At the DFT-r2SCAN level, Yb at infinite dilution in Ta4AlC3 MAX phase shows an E_sol(Yb) of -1.29 eV, an enthalpy of solution of Yb at saturation of -0.13 eV and a relaxation volume of the Yb solute of 2.3 Å³.